Simulation summary

We ran r²SCAN+rVV10 on polar orthorhombic Hf<sub>0.5</sub>Zr<sub>0.5</sub>O<sub>2</sub> (space group Pca2_1) with 6.25% of the cations replaced by In and 6.25% by Ta (σ = 0, Hf<sub>14</sub>Zr<sub>14</sub>In<sub>2</sub>Ta<sub>2</sub>O<sub>64</sub> SQS (one configuration), monodomain, direction 1 = longest axis, direction 3 = +P defined from the fluorite structure) and found that its clamped-ion contribution to the piezoelectric constant e33 is 0.63 C/m2, its ionic contribution to the piezoelectric coefficient e33 is -2.18 C/m2 and its clamped-ion elastic stiffness C33 is 437 GPa.
We ran harmonic transition-state theory on RPBE//rev-vdW-DF2 on the reaction HiPr-amd* → iPr-amd* + H* on Al/Co-terminated CoAl(110) (HiPr-amd: N,N'-diisopropylacetamidine, iPr-amd: N,N'-diisopropylacetamidinate) and found that its log10 of the reverse rate constant in s⁻¹ at 300 °C, per site at unit coverages is 2.7 and its log10 of the reaction probability per gas-surface collision at 300 °C is -18.1.